## hydroxylated α-cristobalite SiO2(101) (single silanols, 4.9 OH/nm²), band of the skeletal bend at CH bonded to two C and Hf (mixed with the bend of CH bonded to two C and Hf; skeletal bend at Hf bonded to 10 C, Cl and O; the higher in wavenumber of 2 such; 4 modes per cell) at the reacting site before the step O-Hf(C5H5)2Cl* + H2O → O-Hf(C5H5)2(OH)* + HCl (earlier: HfCp2Cl2 binds at O-H and loses Cl as HCl), 1.6 nm² cell
r2SCAN+rVV10 results
remark: such values missed their lab check in r2SCAN+rVV10
intensity-weighted average harmonic wavenumber: 860 cm⁻¹